First-principles data

HSE06 on r²SCAN geometries gives an ordered alloy with Se on 1 of 16 Si sites in silicon (Si) (space group No. 227) (neutral Si15Se supercell, space group F-43m, uniaxial tension along [111], all other stress components relaxed) (remark: the structure may change to another form before the highest stress; on a coarse k-mesh that may miss the band edges) a band gap at the r2SCAN peak stress (highest occupied to lowest unoccupied level, zero if the solute adds carriers) of 0.00 eV.